| formula | symmetry | system | method | remark | result |
|---|---|---|---|---|---|
| SbSeI | P21/c | Te substituting for I, 1 in 12 | rev-vdW-DF2 | doubtful | M_tot per cell 0.460 μ_B; maximum local spin moment 0.142 μ_B |
| CoPtF6 | R-3 | - | PBEsol+SOC | - | maximum local spin moment 2.637 μ_B; maximum absolute local orbital moment 0.105 μ_B |
| Au4C6Se5S | P1 | - | SOGGA | doubtful: it includes the strain energy of another functional's geometry | E_form 0.26 eV per atom |
| Ta3Sn | Pm-3n | Na substituting for Ta, 1 in 24 | PET-OMat-S (machine-learned potential) | - | ΔE_sub 2.25 eV |
| LaYO3 | P6/mmm | (10-11)-oriented surface, 16.2 Å thick film | HSE12 | doubtful: it includes the strain energy of another functional's geometry | surface energy γ 0.75 J m⁻² |
| BaNi2SnSb | P4/nmm | - | PBEsol | - | mean density of states in a window of roughly ±0.4 eV centred on E_F 0.692 states/eV per atom |
| CsLiSnCl6 | P312 | (11-20)-oriented surface, 6.5 Å thick film | HSE06 | - | calculated direct band gap 4.496 eV |
| Y5CuGa4 | P4/mmm | (101)-oriented surface, 13.7 Å thick film | LDA | - | mean density of states in a window of roughly ±0.2 eV centred on E_F 0.749 states/eV per atom |
| Ta2Pd9Zn | P4/mmm | neutral Zn-on-Pd antisite (site 2 of 4), 24-atom cell | HSE06 | - | mean density of states in a window of roughly ±0.4 eV centred on E_F 0.426 states/eV per atom |
| Ti2RuNiSb2 | I-42d | (110)-oriented surface, 6.3 Å thick film | HSE06 | - | CBM depth below vacuum 3.86 eV |
| UBiTe | P4/nmm | (100)-oriented surface, 8.7 Å thick film | PBEsol+D4 | - | mean density of states in a window of roughly ±0.2 eV centred on E_F 2.701 states/eV per atom; DOS spin polarization near E_F 85.48 %; maximum local spin moment 2.399 μ_B |
| Y3Zn2Al3 | Cmcm | neutral Y interstitial, 48-atom cell, from the pure elements | HSE06 | doubtful: it includes the strain energy of another functional's geometry | energy of formation 2.12 eV |
| Ta5AlSi2 | I4/mcm | neutral Ta-on-Al antisite (Ta_{Al}), 32-atom supercell, referenced to the pure elements | PET-MAD-S 1.6 (machine-learned potential) | - | energy of formation 2.31 eV |
| Ru4Bi7Pb | Cm | - | PBEsol | - | mean density of states in a window of roughly ±0.4 eV centred on E_F 0.588 states/eV per atom; arithmetic mean of the Voigt and Reuss shear moduli 47.95 GPa; E_VRH 124.3 GPa; maximum zone-centre phonon frequency ω_max of the modelled cell 209.9 cm^-1; Hill-averaged Poisson ratio 0.297; longitudinal sound velocity v_l (polycrystalline) 3.691 km s⁻¹ |
| HfTa2AlC2 | P6_3/mmc | B atom occupying a C lattice site (B_{C}), 1 out of 16 | HSE06 | - | mean density of states in a window of roughly ±0.4 eV centred on E_F 0.225 states/eV per atom |
| Cu2PdGeSe4 | I-42m | P substituting for Se, 1 in 16 | r2SCAN | - | mean density of states in a window of roughly ±0.4 eV centred on E_F 0.532 states/eV per atom |
| CoPS | Pca2_1 | - | r2SCAN | - | unit-cell parameter a 5.401 angstrom; b 5.423 angstrom; c 5.390 angstrom |
| KNaPH | P3m1 | (11-20)-oriented surface, 12.4 Å thick film | LDA | - | CBM depth below vacuum 2.04 eV |
| TaNbMo12 | R-3 | - | PET-OMat-S (machine-learned potential) | - | E_form -0.05 eV per atom |
| Sr2Rh3Sn | R-3m | - | LDA | - | mean density of states in a window of roughly ±0.4 eV centred on E_F 0.625 states/eV per atom |
| Ga5Al3P2As6 | Pm | neutral Ga vacancy (site 2 of 5), 32-atom cell | HSE06 | - | calculated largest E_g near the Fermi energy 1.289 eV; calculated HOMO-LUMO gap 0.000 eV |
| Sc6In2N | Fm-3m | neutral In monovacancy (V_{In}), 36-atom supercell, referenced to the pure elements | PET-OMAD-S (machine-learned potential) | - | energy of formation 3.65 eV |
| TiRu3Al2 | P4/mmm | neutral Al-on-Ti antisite (Al_{Ti}), 24-atom supercell | optB88-vdW | - | mean density of states in a window of roughly ±0.4 eV centred on E_F 0.666 states/eV per atom |
| V5Ge | Cmmm | (010)-oriented surface, 18.4 Å thick film | HSEsol+SOC | - | work function φ 4.98 eV |
| Au5In | R32 | - | r2SCAN | - | mean density of states in a window of roughly ±0.4 eV centred on E_F 0.284 states/eV per atom |
| Sc8BiSb3S4 | Fmm2 | - | r2SCAN | - | mean density of states in a window of roughly ±0.4 eV centred on E_F 0.470 states/eV per atom; ΔE_mix vs. Pmmn Sc2SbS and Pmmn Sc2BiS 1.266 meV per atom |
| MnFe2Ni3 | Amm2 | (010) surface, 5.2 Å film | HSE06 | doubtful: it includes the strain energy of another functional's geometry | surface energy γ 1.61 J m⁻² |
| KAgSe | P4/nmm | neutral Ag monovacancy (V_{Ag}), 24-atom supercell, referenced to the pure elements | LDA | - | energy of formation 0.52 eV |
| ScTiAg4 | P4/mmm | - | r2SCAN | - | unit-cell parameter a 3.465 angstrom; c 8.857 angstrom; crystal density 8.187 g/cm3; mean nearest-neighbour (NN) spacing 2.853 angstrom; smallest interatomic separation 2.842 angstrom |
| TaW7 | Pm-3 | Hf atom occupying a Ta lattice site (Hf_{Ta}), 1 out of 8 | r2SCAN+SOC | - | ΔE_sub 0.87 eV |
| Mg4TeSeCl4 | C2/m | - | rev-vdW-DF2 | - | volume per atom 23.1 Å³/atom |
| SnGe3Si | Cm | - | PBEsol | doubtful: it relaxed to a cell whose proportions differ from the given one's by over 8% | mean density of states in a window of roughly ±0.4 eV centred on E_F 0.080 states/eV per atom |